{"formula": "orthorhombic Au3CuPa2", "sg": "Fmmm", "xc": "PBEsol", "ρ [g/cm3]": 16.14, "ΔE vs. competing phases [meV atom⁻¹]": 8, "density of states at the Fermi level [per eV per atom]": 0.89}
{"formula": "monoclinic Ti3HCl5", "sg": "Cm", "xc": "rev-vdW-DF2", "ρ [g/cm3]": 3.29}
{"formula": "orthorhombic MgZnAlO5B", "sg": "Pmc21", "xc": "r2SCAN", "ρ [g/cm3]": 4.23, "ΔE vs. competing phases [meV atom⁻¹]": 41, "cohesive energy [eV/atom]": 5.71}
{"formula": "CaO2", "sg": "Immm", "case": "no spin", "xc": "r2SCAN", "ρ [g/cm3]": 3.14, "cohesive energy [eV/atom]": 4.73, "measured": "CaO2 (I4/mmm): density = 3.23 g/cm³"}
{"formula": "orthorhombic MnCs2Se2", "sg": "Ibam", "xc": "r2SCAN+rVV10", "ρ [g/cm3]": 4.47, "ΔE vs. competing phases [meV atom⁻¹]": -35, "cohesive energy [eV/atom]": 3.40}
{"formula": "trigonal Hg2Ir4PrB2", "sg": "P-31m", "xc": "r2SCAN", "ρ [g/cm3]": 14.84, "density of states at the Fermi level [per eV per atom]": 0.382}
{"formula": "monoclinic TaNdO4", "sg": "C2/c", "xc": "r2SCAN", "ρ [g/cm3]": 8.11, "ΔE vs. competing phases [meV atom⁻¹]": -64}
{"formula": "tetragonal Ga2Zr", "sg": "I41/amd", "xc": "r2SCAN", "ρ [g/cm3]": 7.22, "ΔE vs. competing phases [meV atom⁻¹]": 30, "cohesive energy [eV/atom]": 4.40, "density of states at the Fermi level [per eV per atom]": 0.33}
{"formula": "Rb2Te3", "sg": "Cmc21", "xc": "r2SCAN+rVV10", "ρ [g/cm3]": 4.56, "ΔE vs. competing phases [meV atom⁻¹]": -19, "cohesive energy [eV/atom]": 2.70}
{"formula": "cubic RuZr2Sb2", "sg": "Pn-3m", "xc": "r2SCAN", "ρ [g/cm3]": 7.39, "ΔE vs. competing phases [meV atom⁻¹]": 283, "cohesive energy [eV/atom]": 5.03, "density of states at the Fermi level [per eV per atom]": 0.74}
{"formula": "trigonal Sc2AgLiO4", "sg": "P-3m1", "xc": "r2SCAN", "ρ [g/cm3]": 4.69, "ΔE vs. competing phases [meV atom⁻¹]": 28, "cohesive energy [eV/atom]": 5.82}
{"formula": "cubic TaNa3O4", "sg": "I-43m", "xc": "r2SCAN", "ρ [g/cm3]": 5.41, "ΔE vs. competing phases [meV atom⁻¹]": 6, "cohesive energy [eV/atom]": 5.33}